Fe2PtNi (Pmmm), (110)-oriented surface, thickness t = 6.3 Å / PBEsol / net magnetization 1.69 μ_B/atom